Calculated properties

Task: estimate the r²SCAN-D4//ωB97X-D3(BJ) result for the gas-phase dissociation TeO2(OH) → TeO(OH) + O (remark: not checked against measurements).
Answer: bond dissociation energy at 0 K 2.69 eV

Q: What does ωB97M-V//ωB97X-D3(BJ) give for the dissociation of gaseous W(CO)3(N2) into W(CO)3 and N2 (remark: not checked against measurements)?
A: The bond dissociation energy at 0 K is 0.95 eV.

Task: estimate the B2GP-PLYP-D3(BJ)//ωB97X-D3(BJ) result for the gas-phase dissociation AcOEt → CH3CH2OCO + CH3 (parent molecule: ethyl acetate) (remark: not checked against measurements).
Answer: bond dissociation energy at 0 K 3.89 eV

Task: estimate the r²SCAN-D4//ωB97X-D3(BJ) result for the gas-phase dissociation MoCp(CO) → Mo(CO) + Cp (remark: not checked against measurements; a ground state's spin is unsure).
Answer: bond dissociation energy at 0 K 3.84 eV